With diffusion Monte Carlo on cohesion (with LDA's fixed nodes, against r²SCAN+rVV10), we obtain for Sb2TeS2O14 [C2/m] a ΔE_coh (DMC − DFT) of -0.17 eV per atom.